Computed values

CaAgSiGe₂ (I4mm); HSE06 (remark: doubtful: it includes the strain energy of another functional's geometry); formation energy: -0.16 eV/atom
La₃Zn₂Al intermetallic (P4/mmm); PBEsol; formation energy: -0.29 eV/atom
strontium palladium phosphide (SrPdP) (P6₃/mmc); HSE06 (remark: doubtful: it includes the strain energy of another functional's geometry); formation energy: -1.11 eV/atom
ordered Ge₁.₅Si₁.₅C (Cm); BLYP; formation energy: 0.30 eV/atom
Rb₅NaO₂Te (P4/mmm); r²SCAN; formation energy: -1.13 eV/atom
tungsten titanium tin sulfide (WTiSn₂S₈) (C2/m); r²SCAN; formation energy: -0.72 eV/atom
AuMgCuZn intermetallic (F-43m); MS2; formation energy: -0.23 eV/atom
scandium selenide (ScSe) (P6₃mc); MS-PBEl; formation energy: -1.19 eV/atom
Zr2TiCu (P4/mmm); HSE06 (remark: doubtful: it includes the strain energy of another functional's geometry); formation energy: -0.05 eV/atom
barium zinc silicide (BaZn₃Si) (I4mm); PET-MAD-S 1.6 (machine-learned potential); formation energy: -0.30 eV/atom
lanthanum manganese germanide (LaMnGe) (P4/nmm); TM; formation energy: -0.54 eV/atom
HfW4VN6 (P3m1); TPSS (remark: not the ground state; doubtful: it includes the strain energy of another functional's geometry); formation energy: -0.35 eV/atom
tantalum niobium nitride (TaNb₂N₃) (Cm); HSE06 (remark: doubtful: it includes the strain energy of another functional's geometry); formation energy: -1.29 eV/atom
La₃ZnCd₂ intermetallic (P4/mmm); LDA; formation energy: -0.32 eV/atom
ordered In₀.₂Al₀.₈N (Imm2); PBEsol; formation energy: -1.17 eV/atom
Cd5ZnSe2S2Te2 (Cm); PET-MAD-S 1.6+D3(BJ) (machine-learned potential); formation energy: -0.71 eV/atom